Calculations on the gas-phase reaction SiH3(NiPr2) + H2O → SiH2(NiPr2)(OH) + H2 with PBE0-D3(BJ) yield an absolute wavenumber of the transition state's imaginary normal mode of 1150 cm-1, a transition-state O-H bond length (bond being broken) of 1.124 Å, a transition-state Si-H bond length (bond being broken) of 1.767 Å, a transition-state H-H bond length (bond being formed) of 1.136 Å and a d(Si-O) of the forming bond in the transition state of 1.896 Å.

Calculations on the gas-phase reaction SeHCl → Se + HCl with ωB97M-V yield an absolute wavenumber of the transition state's imaginary normal mode of 640 cm-1, a transition-state Se-H bond length (bond being broken) of 2.005 Å, a transition-state Se-Cl bond length (bond being broken) of 2.394 Å and a d(Cl-H) of the forming bond in the transition state of 1.348 Å.

Calculations on the gas-phase reaction HfI4 + HF → HfFI3 + HI with PBE0-D3(BJ) yield an absolute wavenumber of the transition state's imaginary normal mode of 615 cm-1, a transition-state F-H bond length (bond being broken) of 1.239 Å, a transition-state Hf-I bond length (bond being broken) of 3.074 Å, a d(I-H) of the forming bond in the transition state of 1.817 Å and a d(Hf-F) of the forming bond in the transition state of 2.051 Å.

Calculations on the gas-phase reaction In(NEtMe)3 + H2S → In(NEtMe)2(SH) + HNEtMe with ωB97M-V yield an absolute wavenumber of the transition state's imaginary normal mode of 228 cm-1, a transition-state S-H bond length (bond being broken) of 1.436 Å, a transition-state In-N bond length (bond being broken) of 2.116 Å, a d(N-H) of the forming bond in the transition state of 1.718 Å and a d(In-S) of the forming bond in the transition state of 2.857 Å.

Calculations on the gas-phase reaction Si(NHEt)(OMe)3 → SiH(OMe)3 + HN=CHMe with PBE0-D3(BJ) yield an absolute wavenumber of the transition state's imaginary normal mode of 544 cm-1, a transition-state C-H bond length (bond being broken) of 1.926 Å, a transition-state Si-N bond length (bond being broken) of 1.900 Å and a d(Si-H) of the forming bond in the transition state of 1.640 Å.

With PBE0-D3(BJ), we obtain for the gas-phase reaction SiMe3(NEt2) + H2O → SiMe3(OH) + HNEt2 an absolute wavenumber of the transition state's imaginary normal mode of 637 cm-1, a transition-state O-H bond length (bond being broken) of 1.346 Å, a transition-state Si-N bond length (bond being broken) of 1.892 Å, a d(N-H) of the forming bond in the transition state of 1.155 Å and a d(Si-O) of the forming bond in the transition state of 2.214 Å.

With PBE0-D3(BJ), we obtain for the gas-phase reaction PH2(NEtMe) → PH + HNEtMe an absolute wavenumber of the transition state's imaginary normal mode of 1523 cm-1, a transition-state P-H bond length (bond being broken) of 1.571 Å, a transition-state P-N bond length (bond being broken) of 1.898 Å and a d(N-H) of the forming bond in the transition state of 1.318 Å.

Calculations on the gas-phase reaction Ir(EtCp)(chd) → Ir(CH3)(chd) + cyclo[C(CH2)CHCHCHCH] (chd: 1,3-cyclohexadiene) with PBE0-D3(BJ) yield an imaginary-mode wavenumber at the first-order saddle point, sign dropped of 643 cm-1, a r‡(C–C), breaking bond of 2.312 Å, a breaking Ir-C bond distance at the TS of 2.534 Å and an Ir–C distance in the transition state, forming bond of 2.69 Å.